Crystal, Symmetry, Case, Functional, Net moment [μB per atom]
FeCo9Pt2, No. 156, "(11-20)-plane biaxial strain: +3%, cell clamped out of plane", r²SCAN, 1.68